Simulation summary

According to LAK on r2SCAN geometries, an O atom (bonded to 1 Ga and 2 Zn; 3.94 Å from the defect) at an O vacancy holding two H (charge 0; as two H on metals; the missing O was bonded to 1 Ga and 3 Zn; nearest metals Ga at 1.8 Å, Zn at 2.1 Å, Zn at 2.2 Å, Zn at 3.1 Å and Zn at 3.2 Å) in a-Ga-Zn-O (cation ratio Ga:Zn = 1:2) (remark: such values missed their lab check; a learned potential made the glass; includes a lasting rearrangement of the glass) has a C_Q (e²qQ/h) of ¹⁷O of 3.74 MHz.
At the LAK on r2SCAN geometries level, an O atom (bonded to 2 Ga and 1 Zn; 3.87 Å from the defect) at interstitial H (charge +1; as a hydroxyl; nearest metals Ga at 2.3 Å, Zn at 2.6 Å, Zn at 2.6 Å, Ga at 3.1 Å and Zn at 3.1 Å) in a-Ga-Zn-O (cation ratio Ga:Zn = 2:1) (remark: such values missed their lab check; a learned potential made the glass) shows a C_Q (e²qQ/h) of ¹⁷O of 4.87 MHz.
According to r2SCAN with semicore states, an O atom (bonded to 3 Ga at 1.87 to 1.93 Å) in amorphous Ga-Zn oxide (Ga:Zn = 1:5) (defect-free, quenched sample 7) (remark: such values missed their lab check; a learned potential made the glass) has a C_Q (e²qQ/h) of ¹⁷O of 4.68 MHz.
According to r2SCAN meta-GGA, an O atom (bonded to 4 In; 3.66 Å from the defect) at an O vacancy holding one H (charge +1; as H on metal; the missing O was bonded to 3 In and 1 Ga; nearest metals In at 2.2 Å, In at 2.2 Å, In at 2.2 Å, Ga at 2.3 Å and Ga at 4.0 Å) in a-In-Ga-O (cation ratio In:Ga = 2:1) (remark: such values missed their lab check; a learned potential made the glass) has a C_Q (e²qQ/h) of ¹⁷O of -2.04 MHz and an EFG asymmetry parameter η of 0.21.
At the HSE06 on r2SCAN geometries level, an O atom (bonded to 2 In and 2 Zn; 3.26 Å from the defect) at an O vacancy with one H 3.5 Å away (charge -1; as H on metal; the missing O was bonded to 3 In and 1 Zn; the metals nearest to the vacant site are Zn at 1.5 Å, Zn at 1.7 Å, Zn at 1.8 Å, Zn at 2.4 Å and Zn at 3.2 Å) in InGaZnO₄ in the amorphous state (remark: such values missed their lab check; a learned potential made the glass; metals trap two of the electrons, and in HSE06 such forms are almost never as stable as charge +1; includes a lasting rearrangement of the glass) shows a C_Q (e²qQ/h) of ¹⁷O of -3.37 MHz.
According to r2SCAN with semicore states, an O atom (bonded to 2 In and 2 Ga at 1.92 to 2.30 Å) in amorphous 3:2:1 indium-gallium-zinc oxide (sample 8, generated by quenching, no defect introduced) (remark: such values missed their lab check; a learned potential made the glass) has a C_Q (e²qQ/h) of ¹⁷O of 3.30 MHz.
According to LAK on r2SCAN geometries, an O atom (bonded to 3 Ga at 1.87 to 2.02 Å) in a-In-Ga-O (cation ratio In:Ga = 1:5) (sample 7, generated by quenching, no defect introduced) (remark: such values missed their lab check; a learned potential made the glass) has a C_Q (e²qQ/h) of ¹⁷O of 6.36 MHz.
According to r2SCAN with semicore states, an O atom (bonded to 2 In and 2 Ga at 2.00 to 2.28 Å) in amorphous In-Ga oxide (In:Ga = 1:2) (defect-free, quenched sample 4) (remark: such values missed their lab check; a learned potential made the glass) has a C_Q (e²qQ/h) of ¹⁷O of 2.76 MHz.
At the LAK on r2SCAN geometries level, an O atom (bonded to 3 In; 3.97 Å from the defect) at interstitial H (charge -1; as H on metal; nearest metals Zn at 1.6 Å, In at 2.3 Å, In at 2.6 Å, Zn at 3.7 Å and Ga at 3.7 Å) in amorphous 3:1:1 indium-gallium-zinc oxide (remark: such values missed their lab check; a learned potential made the glass; usually not the lowest form at this charge; includes a lasting rearrangement of the glass) shows a C_Q (e²qQ/h) of ¹⁷O of 3.12 MHz.
According to HSE06 on r2SCAN geometries, an O atom (bonded to 4 In; 3.81 Å from the defect) at interstitial H (charge +1; as a hydroxyl; nearest metals Zn at 2.3 Å, In at 2.4 Å, In at 2.4 Å, In at 2.6 Å and In at 3.7 Å) in amorphous In-Zn oxide (In:Zn = 5:1) (remark: such values missed their lab check; a learned potential made the glass) has a C_Q (e²qQ/h) of ¹⁷O of 1.70 MHz.
At the HSE06 on r2SCAN geometries level, an O atom (bonded to 1 In and 2 Ga; 2.40 Å from the defect) at an O vacancy (charge +2; the missing O was bonded to 1 In and 2 Ga; nearest metals Ga at 1.7 Å, Ga at 1.8 Å, In at 2.1 Å, Ga at 2.9 Å and Ga at 3.2 Å) in amorphous In-Ga oxide (In:Ga = 1:1) (remark: such values missed their lab check; a learned potential made the glass; includes a lasting rearrangement of the glass) shows a C_Q (e²qQ/h) of ¹⁷O of 5.30 MHz.
According to LAK on r2SCAN geometries, an O atom (bonded to 3 Ga; 2.46 Å from the defect) at an O vacancy holding one H (charge +1; as H on metal; the missing O was bonded to 3 Ga; nearest metals Ga at 1.8 Å, Ga at 2.1 Å, Ga at 2.4 Å, Ga at 3.2 Å and Ga at 3.5 Å) in Ga₂O₃ in the amorphous state (remark: such values missed their lab check; a learned potential made the glass) has a C_Q (e²qQ/h) of ¹⁷O of 5.54 MHz.
At the HSE06 on r2SCAN geometries level, an O atom (bonded to 4 In; to 3 In without the defect; 3.36 Å from the defect) at an O vacancy (charge 0; the missing O was bonded to 2 In, 1 Ga and 1 Zn; nearest metals In at 1.9 Å, Ga at 2.2 Å, Zn at 2.4 Å, In at 2.8 Å and Ga at 3.5 Å) in amorphous In-Ga-Zn oxide (In:Ga:Zn = 2:3:1) (remark: such values missed their lab check; a learned potential made the glass) shows a C_Q (e²qQ/h) of ¹⁷O of 2.40 MHz.
According to LAK on r2SCAN geometries, an O atom (bonded to 2 Ga and 1 Zn at 1.80 to 1.94 Å) in amorphous In-Ga-Zn oxide (In:Ga:Zn = 1:4:1) (defect-free, quenched sample 6) (remark: such values missed their lab check; a learned potential made the glass) has a C_Q (e²qQ/h) of ¹⁷O of 3.91 MHz.
At the HSE06 on r2SCAN geometries level, an O atom (bonded to 1 In, 1 Ga and 1 Zn; 3.04 Å from the defect) at an O vacancy (charge +2; the missing O was bonded to 2 Ga and 2 Zn; nearest metals Ga at 2.1 Å, Zn at 2.2 Å, Zn at 2.4 Å, Ga at 2.4 Å and Zn at 3.2 Å) in amorphous In-Ga-Zn oxide (In:Ga:Zn = 2:1:3) (remark: such values missed their lab check; a learned potential made the glass) shows a C_Q (e²qQ/h) of ¹⁷O of 5.59 MHz.
At the r2SCAN meta-GGA level, an O atom (bonded to 3 In and 1 Zn; 3.20 Å from the defect) at an O vacancy holding two H (charge 0; as two H on metals; the missing O was bonded to 2 In and 2 Zn; nearest metals Zn at 2.1 Å, In at 2.3 Å, In at 2.5 Å, In at 3.0 Å and Zn at 3.3 Å) in amorphous In-Zn oxide (In:Zn = 2:1) (remark: such values missed their lab check; a learned potential made the glass; includes a lasting rearrangement of the glass) shows a C_Q (e²qQ/h) of ¹⁷O of 2.76 MHz and an EFG asymmetry parameter η of 0.62.